Computed values

| Crystal | Theory | Remark | Result |
|---|---|---|---|
| RuAl(110)/Y2SiO5(001) | r2SCAN+rVV10 with HSE06 band edges | - | electron barrier height 3.22 eV |
| β-Al1.5In0.5O3/β-Al0.25Ga1.75O3 on β-Ga2O3(001) | a dielectric-dependent hybrid + spin-orbit coupling | - | CBM of β-Al0.25Ga1.75O3 relative to β-Al1.5In0.5O3 -0.585 eV; calculated Eg(β-Al1.5In0.5O3) 6.107 eV; calculated Eg(β-Al0.25Ga1.75O3) 5.231 eV |
| O-terminated diamond(110) covered by RhSi | r²SCAN | - | interface energy per unit area -2.42 J m-2 |
| TiO2(112) (I4_1/amd) on a CaO(100) substrate | r2SCAN+rVV10 with HSE06 band edges | - | VBM of TiO2 relative to CaO -2.63 eV; CBM of TiO2 relative to CaO -4.35 eV |
| a-Ga0.9Y0.1O1.29N0.14/GaN | r²SCAN | a learned potential made the glass | volumetric mass density of the gate dielectric 5.117 g cm⁻³; electronic dielectric constant of the gate insulator 3.684 |
| Pt(001) on C(111) (diamond structure) | r2SCAN+rVV10 with HSE06 band edges | - | electron barrier height 3.87 eV |
| SrSn(010) on rhombohedral InSe(0001) | r2SCAN+rVV10 | this method failed a lab check: work of separation | work of separation per unit area 0.61 J m-2 |
| Fd-3m YPt2(100) on Cmcm HfGe2(010) | r2SCAN+rVV10 | - | work of separation per unit area 3.21 J m-2; shortest interatomic distance across the interface 2.51 angstrom; contact potential difference Φ(YPt2) − Φ(HfGe2) 0.61 eV |
| Ga0.0625Al0.9375P/GaP heterostructure, coherently strained to (110)-oriented GaP | HSE06 + spin-orbit coupling | - | CBM of GaP relative to Ga0.0625Al0.9375P 0.568 eV; VBM of Ga0.0625Al0.9375P relative to GaP -0.541 eV; calculated Eg(Al0.9375Ga0.0625P) 2.192 eV; calculated Eg(GaP) 2.218 eV |
| CuAl2(101) on Si(100) | r2SCAN+rVV10 | - | shortest interatomic distance across the interface 2.27 angstrom; interface dipole potential step ΔV -0.09 eV |
| largely disordered MoTl/a-HfO2, with 4.5 O/nm² at the interface | r2SCAN with HSE06 band edges | a learned potential made the glass; doubtful | hole barrier height 3.404 eV |
| crystalline WZrN2/a-HfO2, with 2 O/nm² at the interface | r²SCAN | a learned potential made the glass | metal work function after separation from the dielectric 5.094 eV; work of separation W_sep without relaxation 2.405 J m-2 |